formula & case & theory & remark & dissociation energy at 0 K [eV] \\
\hline
the gas-phase dissociation InCl2(SMe)⁺ → InCl(SMe)⁺ + Cl & - & ωB97M-V//ωB97X-D3(BJ) & not checked against measurements & 1.98 \\
gas-phase dissociation SnH2(OMe)⁻ → SnH2 + OCH3⁻ & - & ωB97M-V//ωB97X-D3(BJ) & not checked against measurements & 2.85 \\
gas-phase release of a singly charged iodine cation from VCl₃I⁺ to form VCl₃ & - & ωB97M-V//ωB97X-D3(BJ) & not checked against measurements; unsure, as CCSD(T) disagrees; includes a large, rough spin-orbit shift & 2.44 \\
the gas-phase dissociation AlMe2(GeH3)⁻ → AlMe(GeH3) + CH3⁻ & - & ωB97M-V//ωB97X-D3(BJ) & not checked against measurements & 3.90 \\
gas-phase dissociation TiCl3(OEt)⁺ → TiCl3⁺ + OEt & - & ωB97M-V//ωB97X-D3(BJ) & not checked against measurements; a structure keeps a stray imaginary mode; the ion is at best metastable & 2.64 \\
dissociation of gas-phase CI⁺ into C⁺ and I & - & ωB97M-V//ωB97X-D3(BJ) & not checked against measurements & 5.31 \\
gas-phase dissociation MoCp(NO)⁻ → MoCp + NO⁻ & - & ωB97M-V//ωB97X-D3(BJ) & not checked against measurements & 4.34 \\
gas-phase dissociation Ga(C5Me5)Me2⁺ (rearranged) → Ga(C5Me5)Me⁺ + CH3 & - & ωB97M-V//ωB97X-D3(BJ) & not checked against measurements & 1.09 \\
RhF₄⁺ + F dissociation pathway of isolated RhF₅⁺ & - & ωB97M-V//ωB97X-D3(BJ) & not checked against measurements; a ground state's spin is unsure & 0.76 \\
gas-phase release of a singly charged chlorine cation from TeOCl₂⁺ to form TeOCl & - & ωB97M-V//ωB97X-D3(BJ) & not checked against measurements & 5.36 \\
gas-phase dissociation SiF3(NHMe)⁻ → SiF2(NHMe) + F⁻ & - & ωB97M-V//ωB97X-D3(BJ) & not checked against measurements; the ion is at best metastable; a dipole-bound anion wouldn't show in this basis & 2.86 \\
gas-phase dissociation AlMe2(OEt)⁻ → AlMe2 + OEt⁻ & - & ωB97M-V//ωB97X-D3(BJ) & not checked against measurements; the ion is at best metastable & 3.28 \\
the gas-phase dissociation Al(nPr)Cl2⁻ → Al(nPr)Cl⁻ + Cl & - & ωB97M-V//ωB97X-D3(BJ) & not checked against measurements & 4.30 \\
the gas-phase dissociation TiF2(NH2)⁺ → TiF(NH2)⁺ + F & - & ωB97M-V//ωB97X-D3(BJ) & not checked against measurements & 5.23 \\
gas-phase dissociation Ru(acac)2(CO)2⁻ → Ru(acac)(CO)2⁻ + acac & acac: acetylacetonato & ωB97M-V//ωB97X-D3(BJ) & not checked against measurements & 2.20 \\
gas-phase fragmentation pathway [IF]⁻ → [F]⁻ + I & - & ωB97M-V//ωB97X-D3(BJ) & not checked against measurements & 1.46 \\